[ωB97M-V/C-PCM//B3LYP-D4 with no outer waters] [NbO(OH)₄(H₂O)]⁻ + C₂H₄O₂ = [NbO(C₂H₃O₂)(OH)₃(H₂O)]⁻ + H₂O (aqueous), ligand, in any protonation state: acetate (remark: not checked against measurements, and ωB97M-V/SMD's mean absolute error on binding constants is 8.1 log units): log10 equilibrium constant (25 °C) = 5.8
[ωB97M-V/SMD//B3LYP-D4 with no outer waters] [Cu(NH₂OH)(H₂O)₅]2+ in water, octahedral, doublet, ligand bound by 1 amine N, protonated at O on N; ligand, in any protonation state: hydroxylamine: Wiberg bond order of the Cu–N(amine) bond = 0.28, minimum copper–water Wiberg bond index = 0.06, greatest Cu–O_w Wiberg index among the water ligands = 0.17
[ωB97M-V//r2SCAN+rVV10] amorphous SiO2 with 4.1 OH per nm², reaction [C2H3O2]* + Ru(chd)(CO)3 → [C2H3O2]Ru(chd)(CO)2* + CO (Ru(chd)(CO)3 = tricarbonyl(1,3-cyclohexadiene)ruthenium) at a full inhibitor layer of acetic acid (bound by AcOH + OH* → C2H3O2* + H2O; 3.4 per nm²), less one molecule per cell,, 1.45 nm² cell (remark: not checked against measurements; from a constrained structure, not a true saddle; one patch of a glass that a learned potential made; the slab has a lower form): saddle-point energy relative to the isolated reactants = 0.94 eV, E_TS − E_IS, with the adsorbed state as initial state (IS) = 1.70 eV
[HSE06-D3(BJ)//r2SCAN+rVV10] LaF₃(s) (P-3c1), etch reaction LaF3(s) + HCl(g) → LaF2Cl(g) + HF(g) (remark: only r2SCAN+rVV10 has a lab check's verdict): ΔE_overall per atom removed = 4.34 eV